Simulation summary

- amorphous InGaZnO4, O atom (bonded to 2 In and 1 Zn; 2.59 Å from the defect) at interstitial H (charge -1; as H on metal; nearest metals Zn at 1.6 Å, In at 2.0 Å, Zn at 2.5 Å, Zn at 2.5 Å and Ga at 3.0 Å): r2SCAN (remark: not checked against measurements; a learned potential made the glass; usually not the lowest form at this charge; without the cell's charged background, about 0.2 eV higher per unit of positive charge; with the core hole its sign may differ) ΔE$_B$(O 1s, initial state) with respect to the pristine-film O average -0.44 eV, initial-state ΔBE(O 1s) vs. the same atom without the defect -0.20 eV